Q: What does r²SCAN give for N_O in amorphous In-Ga-Zn-O (In:Ga:Zn = 2:3:1) (O site, original bond lengths 1.83 Å (Ga), 2.01 Å (In), 2.33 Å (In)) (remark: a learned potential made the glass; not checked against measurements, and a related check on crystals missed; a single hole may be bound too weakly; one site in one model)?
A: The (+/0) thermodynamic transition level below the conduction band edge is 1.19 eV, the (0/-) thermodynamic transition level below the conduction band edge is 0.74 eV, the (+/0) thermodynamic transition level above the valence band edge is 0.52 eV and the (0/-) thermodynamic transition level above the valence band edge is 0.97 eV.

Q: What does GGA-PBEsol give for Al at the Σ13 (510) symmetric tilt grain boundary about [001] in fcc Cu (1 solute atom per 0.98 nm²) (remark: only its sign in r2SCAN was checked against measurements)?
A: The change in Griffith work of interfacial separation per solute atom (Rice-Wang, negative if embrittling), solute at the energetically preferred site on either fracture surface is 0.14 eV.

Task: estimate the PBEsol on rescaled r2SCAN geometries (VASP) result for interstitial fluorine at an intrinsic stacking fault on the (111) plane of Al (Fm-3m) (vs. its ground-state site in the bulk crystal) (remark: not checked against measurements).
Answer: site energy at 2.9 Å from the fault center with 4 Al neighbors -0.013 eV

Q: What does r2SCAN+rVV10 give for tricarbonyl(cycloheptatriene)molybdenum adsorbed on a full inhibitor layer of acetic acid (bound by AcOH + NH2* → C2H3O2* + NH3; 4.3 per nm²) on non-crystalline Si3N4 with 4.3 surface NH2 and 4.3 surface NH per square nanometer (A = 1.16 nm² per cell) (remark: not checked against measurements; one patch of a glass that a learned potential made; the slab has a lower form)?
A: The adsorption energy for molecular (undissociated) adsorption, negative if favorable is -0.88 eV.